a mean-field microkinetic model on RPBE//rev-vdW-DF2 (worse than guessing on published processes) predicts that TiSi2 deposited by thermal ALD (TiBr4 pulse, then SiH4 pulse, then H2 pulse) on Si/Ti-terminated C54-TiSi2(131) (axes a < b < c) (doses: 10 Pa for 2 s then 100 Pa for 10 s then 100 Pa for 10 s, with 5 s purges) (remark: this model missed its lab check; some by-products' volatility is assumed; saturation is unsure, as dense layers rebuild the surface; self-limited growth) has a net growth per cycle (GPC) of Si at 300 °C of 0.62 atoms/nm² and a net growth per cycle (GPC) of Ti at 300 °C of 0.31 atoms/nm². CCSD(T)//ωB97X-D3(BJ) predicts that the gas-phase dissociative ionization e⁻ + V(iPr)Cl3 → V(iPr)Cl2 + Cl⁺ + 2 e⁻ (remark: not checked against measurements; some of this molecule's thresholds have a large triples correction) has a thermodynamic energy threshold E_thr at 0 K of 16.46 eV. LAK with a full core hole on r2SCAN geometries predicts that an O atom (neighbours Ga at 1.82 Å (which has 4 O), Zn at 1.95 Å (4 O), Ga at 1.98 Å (5 O)) in amorphous In-Ga-Zn oxide (In:Ga:Zn = 3:2:1) (defect-free, quenched sample 6, 1 eV broadening, energy scale calibrated to ZnO's measured peak) (remark: not checked against measurements; a learned potential made the glass) has an O K-edge absorption intensity at the top of peak 1 of 3 (as a cross section) of 1.22 Mb, a X-ray absorption cross-section σ at the 2nd of 3 O K-edge peaks of 0.68 Mb and a photoabsorption cross-section σ at the 3rd of 3 O K-edge peaks of 0.35 Mb. r2SCAN+rVV10 predicts that the ligand transfer F* + Al(CH3)3 → CH3* + AlF(CH3)2, which hands CH3 to a top Al atom (originally bonded to 2 O and 2 F; already with 1 CH3 in place of as many F) on fluorine-passivated α-Al2O3(0001) with 10.2 fluorine atoms per nm² (lateral cell area of 1.37 nm²) (remark: not checked against measurements; the starting surface has a lower form) has an adsorption energy before reaction (negative if bound) of -1.40 eV. DD-PBE0 on HSE06 geometries gives a Re-on-Zn substitution in wurtzite ZnO (charge +3, spin 1, about C3v symmetry, nucleus: O with 4 Zn at 1.93 to 1.99 Å, 3.99 Å from the atom with the most spin, mean of 6 alike) a ¹⁷O isotropic hyperfine coupling constant of -1.31 MHz, an anisotropic ¹⁷O hyperfine coupling constant b (A∥ = a + 2b) of -0.32 MHz, a ¹⁷O quadrupolar coupling constant C_Q of -0.37 MHz and a net spin within the atom's Voronoi cell of 0.003 electrons. r2SCAN on HSE06 geometries gives a Ti-on-Ga substitution next to a Zn-on-Ga substitution in β-Ga2O3 (charge +1, spin 1/2, on the Ga site with 4 O at a mean 1.84 Å and the Ga site with 6 O at a mean 2.00 Å, about C1 symmetry, nucleus: O with 3 Ga at 1.87 to 2.01 Å, 2.43 Å from the atom with the most spin) (remark: in a test radical the isotropic part was over 25% off the all-electron value) a ¹⁷O isotropic hyperfine coupling constant of -53.8 MHz and an anisotropic ¹⁷O hyperfine coupling constant b (A∥ = a + 2b) of -40.1 MHz. r2SCAN on r2SCAN+rVV10 geometries gives a freestanding rutile-type TiO2 (P42/mnm) nanosheet with (110) faces and a thickness of 6 cation layers (2x1 cell, bare film, Ge-doped at 1 Ti sites, cell area 38 Å², dopants at the surface cation sites) (remark: the same calculation in r2SCAN+rVV10 missed its lab check) an E(Ge at site) − E(Ge at mid-film), negative if favorable of -0.067 eV per Ge. harmonic transition-state theory on RPBE//rev-vdW-DF2 predicts that the dissociation of Ti(CH3)Cl3* into TiCl3* and CH3* on the Al-terminated Al3Ti(110) slab precovered by C2H5 at 5.7 per nm² (simulation cell of 1.4 nm² in the surface plane) (remark: the program warned about an electronic state; the layer rearranges into a higher form than its reference, and a lower one may exist; a lower path may have been missed; only an estimate, as no saddle converged; may be too fast, as any rise to the separated fragments isn't counted) has a log10 of the probability of reaction per impinging gas molecule at 300 °C, provided the layer does not block it of -32.4. optB88-vdW//rev-vdW-DF2 gives the reaction RuCl4* + Zn* → RuCl3* + ZnCl* on Ru(0001) precovered with 15.7 Zn per nm² (simulation cell of 1.02 nm² in the surface plane) (remark: the same calculation in rev-vdW-DF2 missed its lab check on clean surfaces' barriers; the path's real top is probably higher; the clean surface's value is doubtful; the barrier may be too low, as DFT didn't follow the whole path; only an estimate, as no saddle converged) a transition-state destabilization relative to the clean surface, both energies referenced to the gas (positive = less stable) of 2.79 eV. r2SCAN+rVV10 gives a single Si adatom on Re(0001) (remark: not checked against measurements) an adatom binding energy relative to the free atom (negative = bound) of -5.521 eV. binary-encounter-Bethe (BEB) theory on G0W0 levels//ωB97X-D3(BJ) gives gaseous Sn(OH)(dmap) (name: (1-dimethylamino-2-propoxo)(hydroxo)tin) (remark: not checked against measurements) a total ionisation cross section σ_ion for 70 eV electrons of 24.9 Å², a total ionisation cross section σ_ion for 100 eV electrons of 24.3 Å², a total ionisation cross section σ_ion for 200 eV electrons of 19.3 Å², a total ionisation cross section σ_ion for 500 eV electrons of 11.4 Å² and a total ionisation cross section σ_ion for 1000 eV electrons of 6.90 Å². HISS gives a vacancy of O next to a vacancy of Zr in HfZrO4 [Pc] (on the O site with 2 Hf + 1 Zr neighbours at a mean 2.11 Å, net spin 1 μB at charge +1 and 0 μB at charge 0, in a metastable form at charge 0) (remark: this method missed its lab check) a (0/+1) defect level above the top of the valence band of 2.08 eV and a donor ionization energy (0/+1) of 4.42 eV. CCSD(T)//ωB97X-D3(BJ) gives dissociative electron attachment to gas-phase WOCl4(AsH3) yielding O⁻ and WCl4(AsH3) (remark: not checked against measurements; some of this molecule's thresholds have a large triples correction) a thermodynamic energy threshold E_thr at 0 K of 4.50 eV. PW6B95-D3(BJ)//ωB97X-D3(BJ) predicts that the gas-phase ligand exchange Ru(CH3)Cp(CO)2 + Al(CH3)3 → Ru(CH3)2(CO)2 + Al(CH3)2Cp (remark: not checked against measurements) has a reaction enthalpy ΔH_r (298 K) of 196.2 kJ/mol. HSE06 ΔSCF on r2SCAN geometries predicts that a Zn atom (neighbours O at 1.83, 1.86 and 1.97 Å; nearest metal Zn at 2.76 Å; 3.94 Å from the defect) at interstitial H (charge +1; as a hydroxyl; nearest metals Zn at 2.6 Å, In at 2.6 Å, Ga at 2.6 Å, In at 2.7 Å and Zn at 2.8 Å) in amorphous InGaZnO4 (remark: not checked against measurements; a learned potential made the glass; includes a lasting rearrangement of the glass; without the cell's charged background, about 0.2 eV higher per unit of positive charge) has an E_B(Zn 2p) − ⟨E_B(Zn 2p, defect-free film)⟩ of 0.70 eV. HSE06 on r2SCAN geometries predicts that an O atom (bonded to 1 Ga and 3 Zn; 3.14 Å from the defect) at interstitial H (charge -1; as a hydroxyl; nearest metals Ga at 2.4 Å, Zn at 2.4 Å, Zn at 2.8 Å, Zn at 3.0 Å and Zn at 3.1 Å) in amorphous gallium zinc oxide with an atomic Ga:Zn ratio of 1:5 (remark: such values missed their lab check; a learned potential made the glass; metals trap two of the electrons, and in HSE06 such forms are almost never as stable as charge +1; includes a lasting rearrangement of the glass) has a ¹⁷O C_Q of -0.97 MHz.